Calculated properties

We ran HSE06 on LaMn3Rh4O12 (space group R-3) and found that its ΔE$_f$ is -1.7 eV per atom.
When NeEr9Ni18Al27 (space group P6/mmm) (no spin) is calculated with r2SCAN (remark: 4f levels left out), the calculated band gap is 0.0 eV.